DFT results

At the r2SCAN shifted to the HSE06 gap level, AgNaKF6 (C2, No. 5) shows a static refractive index n(0) of 1.63, an ion-clamped dielectric constant of 2.66, a refractive index n (λ = 589 nm) of 1.72, a zero-frequency electronic birefringence Δn(0) of 0.067, a birefringence at a wavelength of 589 nm of 0.122 and a direct absorption onset at α = 1 μm⁻¹ of 2.25 eV.
According to r2SCAN+rVV10 shifted to the HSE06 gap, Bi2TbK3Te6 (C2/m, No. 12) has a static refractive index n(0) of 3.01, an ion-clamped dielectric constant of 9.09, a refractive index n (λ = 589 nm) of 3.74, a zero-frequency electronic birefringence Δn(0) of 0.352, a birefringence at a wavelength of 589 nm of 0.819 and a direct absorption onset at α = 1 μm⁻¹ of 2.48 eV.
At the r2SCAN+rVV10 shifted to the HSE06 gap level, AgK2Cl4 (P4/mmm, No. 123) shows a static refractive index n(0) of 1.97, an ion-clamped dielectric constant of 3.86, a refractive index n (λ = 589 nm) of 1.23, a zero-frequency electronic birefringence Δn(0) of 0.538, a birefringence at a wavelength of 589 nm of 0.569 and a direct absorption onset at α = 1 μm⁻¹ of 1.69 eV.
According to r2SCAN+rVV10 shifted to the HSE06 gap, C21H14BrFO2S (P-1, No. 2) has a static refractive index n(0) of 1.90, an ion-clamped dielectric constant of 3.61, a refractive index n (λ = 589 nm) of 1.99, a zero-frequency electronic birefringence Δn(0) of 0.450, a birefringence at a wavelength of 589 nm of 0.577 and a νd of 11.